When Sn3S2Se4 (C2/m) (+0.5% biaxial strain in the (100) plane) is calculated with PBE+D3(BJ), the average volume per atom is 25 Å^3/atom.

When Sr3HfZr2O9 (P4/mmm, No. 123) is calculated with r²SCAN, the average volume per atom is 14 Å^3/atom.